Simulation summary

According to r2SCAN+U, Y2MnO4(AsO4) (I-4m2) (at 600 K) has a median heat-carrier MFP of 15 nm, a median group velocity of heat-carrying phonons of 3.5 km/s and a median heat-carrier lifetime of 4.0 ps. At the r2SCAN+rVV10 level, W3MoSe4S4 (P-6m2) (at T = 600 K) shows a median heat-carrier MFP of 110 nm, a median group velocity of heat-carrying phonons of 2.8 km/s and a median heat-carrier lifetime of 27 ps. At the r2SCAN level, Zn2Sn2As3N (C2) (at T = 600 K) shows a median heat-carrier MFP of 61 nm, a median group velocity of heat-carrying phonons of 2.3 km/s and a median heat-carrier lifetime of 22 ps. At the r2SCAN+U level, CaMnO3 (calcium manganese oxide) (R-3) (at T = 600 K) shows a median heat-carrier MFP of 15 nm, a median group velocity of heat-carrying phonons of 4.0 km/s and a median heat-carrier lifetime of 3.6 ps. At the r2SCAN level, SrMgGe2O6 (C2/c) (at T = 300 K) shows a median heat-carrier MFP of 39 nm, a median group velocity of heat-carrying phonons of 3.0 km/s and a median heat-carrier lifetime of 11 ps. According to r2SCAN+rVV10, Ga3AlSe4 (P6_3mc) (at T = 600 K) has a median heat-carrier MFP of 50 nm, a median group velocity of heat-carrying phonons of 2.1 km/s and a median heat-carrier lifetime of 19 ps. At the r2SCAN+rVV10 level, Mg4MnTe4S (I-4) (at T = 300 K) shows a median heat-carrier MFP of 200 nm, a median group velocity of heat-carrying phonons of 2.1 km/s and a median heat-carrier lifetime of 85 ps. At the r2SCAN level, α-magnesium dihydride (at T = 600 K) shows a median heat-carrier MFP of 14 nm, a median group velocity of heat-carrying phonons of 4.8 km/s and a median heat-carrier lifetime of 2.9 ps. At the r2SCAN+U level, FeAlO3 (Pna21) (at 300 K) shows a median heat-carrier MFP of 40 nm, a median group velocity of heat-carrying phonons of 4.1 km/s and a median heat-carrier lifetime of 9.4 ps. At the r2SCAN+U level, Ba2MnHfO6 (Fm-3m) (at T = 600 K) shows a median heat-carrier MFP of 30 nm, a median group velocity of heat-carrying phonons of 3.1 km/s and a median heat-carrier lifetime of 7.2 ps. At the r2SCAN level, BaW2TeO9 (P21) (at 600 K) shows a median heat-carrier MFP of 3.7 nm, a median group velocity of heat-carrying phonons of 1.8 km/s and a median heat-carrier lifetime of 2.3 ps. At the r2SCAN level, CuAu2PS4 (P1) (at 300 K) shows a median heat-carrier MFP of 30 nm, a median group velocity of heat-carrying phonons of 1.6 km/s and a median heat-carrier lifetime of 16 ps. According to r2SCAN, LaB2O4Cl (P-1) (at T = 300 K) has a median heat-carrier MFP of 6.0 nm, a median group velocity of heat-carrying phonons of 3.4 km/s and a median heat-carrier lifetime of 1.9 ps. According to r2SCAN+rVV10, AgCuCdSnSe4 (I-4) (at 300 K) has a median heat-carrier MFP of 37 nm, a median group velocity of heat-carrying phonons of 1.7 km/s and a median heat-carrier lifetime of 22 ps. According to r2SCAN+U, murdochite-type Mg6MnO8 (at T = 600 K) has a median heat-carrier MFP of 16 nm, a median group velocity of heat-carrying phonons of 5.2 km/s and a median heat-carrier lifetime of 3.3 ps. At the r2SCAN+rVV10 level, O'-form phosphoric anhydride (at T = 300 K) shows a median heat-carrier MFP of 18 nm, a median group velocity of heat-carrying phonons of 3.4 km/s and a median heat-carrier lifetime of 5.9 ps.